First-principles data

r²SCAN+rVV10 run on MoS2(0001) (P6_3/mmc)/WSe2(0001) (P6_3/mmc) junction finished: ideal work of separation = 0.386 J/m², shortest nearest-neighbour distance across the interface = 3.59 Å, interface dipole potential step ΔV = 0.220 eV
r²SCAN+rVV10 run on SrSnO3(010) (Pnma)/CaSnO3(010) (Pnma) junction finished: ideal work of separation = 3.08 J/m², shortest nearest-neighbour distance across the interface = 2.06 Å, interface dipole potential step ΔV = 1.26 eV
r²SCAN+rVV10 run on R-3m CdCl2(0001) on P-3m1 SnSe2(0001) finished: ideal work of separation = 0.232 J/m², shortest nearest-neighbour distance across the interface = 3.79 Å, interface dipole potential step ΔV = -0.0409 eV
r²SCAN+rVV10 run on Fm-3m Rh(110) on Fm-3m NiSi2(110) finished: ideal work of separation = 4.60 J/m², shortest nearest-neighbour distance across the interface = 2.42 Å, ΔΦ (Rh relative to NiSi2) = -0.155 eV
r²SCAN+rVV10 run on CaO2H2(0001) (P-3m1)/MgO2H2(0001) (P-3m1) junction finished: ideal work of separation = 0.366 J/m², shortest nearest-neighbour distance across the interface = 1.75 Å, interface dipole potential step ΔV = 0.219 eV
r²SCAN+rVV10 run on CdS(11-20) (P6_3mc)/SbI3(0001) (R-3) junction finished: ideal work of separation = 0.196 J/m², shortest nearest-neighbour distance across the interface = 3.53 Å, interface dipole potential step ΔV = 0.165 eV
r²SCAN+rVV10 run on InSe(0001) (P6_3/mmc)/BaF2(111) (Fm-3m) junction finished: ideal work of separation = 0.223 J/m², shortest nearest-neighbour distance across the interface = 3.02 Å, interface dipole potential step ΔV = 0.208 eV
r²SCAN+rVV10 run on P21/m MoTe2(001) on R-3m BaGeF6(11-20) (remark: this method failed a lab check: work of separation) finished: ideal work of separation = 0.218 J/m²
r²SCAN+rVV10 run on Al(111) (Fm-3m)/BaCO3(100) (Pnma) junction (remark: this method failed a lab check: work of separation) finished: ideal work of separation = 0.550 J/m²
r²SCAN+rVV10 run on In(110) (I4/mmm)/LiBr(100) (Fm-3m) junction (remark: this method failed a lab check: work of separation) finished: ideal work of separation = 0.243 J/m²
r²SCAN+rVV10 run on MgI2(0001) (P-3m1)/GeTe(111) (Fm-3m) junction finished: ideal work of separation = 0.251 J/m², shortest nearest-neighbour distance across the interface = 3.64 Å, interface dipole potential step ΔV = -0.386 eV
r²SCAN+rVV10 run on RbF(100) (Fm-3m)/BaNb2O6(001) (C222_1) junction, fit 2 finished: ideal work of separation = 1.17 J/m², shortest nearest-neighbour distance across the interface = 2.02 Å, interface dipole potential step ΔV = -2.21 eV